First-principles data

We ran PBE0-D3(BJ)/SMD//B3LYP-D4 with 12 explicit outer waters on the aqueous half-reaction [Cu(C3H3NS)(H2O)5]²⁺ + e⁻ ⇌ [Cu(C3H3NS)(H2O)3]⁺ + 2 H2O (ligand, in any protonation state: thiazole) (remark: the method's mean absolute error on like measurements is 0.19 V) and found that its standard reduction potential vs SHE is 0.49 V.

When the aqueous half-reaction [MnCl4(H2O)2]⁻ + e⁻ ⇌ [MnCl4]²⁻ + 2 H2O is calculated with ωB97M-V/SMD//B3LYP-D4 with 12 explicit outer waters (remark: the method's mean absolute error on like measurements is 0.19 V), the standard reduction potential vs SHE is 1.40 V.

When the aqueous half-reaction [Fe(C2O4)(H2O)4]⁺ + e⁻ ⇌ [Fe(C2O4)(H2O)4] (ligand, in any protonation state: oxalate) is calculated with r2SCAN-D4/SMD//B3LYP-D4 with 12 explicit outer waters (remark: the method's mean absolute error on like measurements is 0.30 V), the standard reduction potential vs SHE is 0.07 V.

When the aqueous half-reaction [Cu(C4H13N3)(H2O)2]²⁺ + e⁻ ⇌ [Cu(C4H13N3)(H2O)]⁺ + H2O (ligand, in any protonation state: diethylenetriamine) is calculated with ωB97M-V/C-PCM//B3LYP-D4 with no outer waters and a literature proton hydration energy (remark: the same calculation in ωB97M-V/SMD missed its lab check), the standard reduction potential vs SHE is 0.18 V.

We ran PBE0-D3(BJ)/SMD//B3LYP-D4 with 12 explicit outer waters on the electrode reaction [PtCl2(OH)3(H2O)]⁻ + 2 H⁺ + 2 e⁻ = [PtCl2(OH)(H2O)]⁻ + 2 H2O in water (remark: the method's mean absolute error on like measurements is 0.19 V) and found that its standard reduction potential vs SHE is 1.09 V.

We ran r2SCAN-D4/SMD//B3LYP-D4 with 12 explicit outer waters on the aqueous half-reaction [MoO(OH)2(H2O)3]⁺ + e⁻ ⇌ [Mo(OH)4(H2O)2] (remark: the method's mean absolute error on like measurements is 0.30 V) and found that its standard reduction potential vs SHE is -0.60 V.

We ran ωB97M-V/SMD//B3LYP-D4 with 12 explicit outer waters on the aqueous half-reaction [VO(OH)3] + H2O + e⁻ ⇌ [VO(OH)3(H2O)]⁻ (remark: the method's mean absolute error on like measurements is 0.19 V) and found that its standard reduction potential vs SHE is 0.51 V.

When the aqueous half-reaction [RuOF4(OH)]⁻ + 2 H⁺ + 2 e⁻ ⇌ [RuF4(OH)(H2O)]⁻ is calculated with r2SCAN-D4/SMD//B3LYP-D4 with 12 explicit outer waters (remark: the method's mean absolute error on like measurements is 0.30 V; a closed shell was kept, though an open one is lower), the standard reduction potential vs SHE is 1.33 V.